DFT results

| crystal | symmetry | theory | result |
|---|---|---|---|
| Rb₂BiNpTe₄ | P2/m, monoclinic | r2SCAN+rVV10 | ⟨V_Bader⟩(Rb) 30.1 Å3; ⟨V_Bader⟩(Bi) 27.0 Å3; ⟨V_Bader⟩(Np) 24.3 Å3; ⟨V_Bader⟩(Te) 49.3 Å3 |
| Zr₆C₅ | C2/c, monoclinic | r2SCAN | ⟨V_Bader⟩(Zr) 13.7 Å3; ⟨V_Bader⟩(C) 15.1 Å3 |